crystal  space group  case  theory  result
NiCu<sub>4</sub>  -  thin film exposing the (001) face, about 11 Å thick ({311} on the underlying cubic axes), with Al for the outermost Cu  GGA-PBE  avg. NN distance r<sub>NN</sub> 2.513 angstrom; thickness between the outermost atoms 9.642 angstrom; nearest-neighbor distance between a substituted site and the rest of the film 2.490 angstrom
KInS2  R-3m  (11-20) surface, 3.9 Å film  r²SCAN  avg. NN distance r<sub>NN</sub> 2.675 angstrom; slab thickness between the outermost nuclei 2.413 angstrom; minimum nearest-neighbour distance 2.491 angstrom